First-principles data

Calculations on ordered MgTe₀.₂₅S₀.₇₅ (#38) with PBEsol (remark: doubtful: the cell and its end members may not have kept one structure) yield an energy of mixing from MgTe and MgS in the P42/mnm structure of 33.95 meV/atom.
With PET-MAD-S 1.6+D3(BJ) (machine-learned potential), we obtain for ordered MgTe₀.₇₅S₀.₂₅ (#38) (remark: doubtful: the cell and its end members may not have kept one structure) an energy of mixing from MgTe and MgS in the P42/mnm structure of 35.91 meV/atom.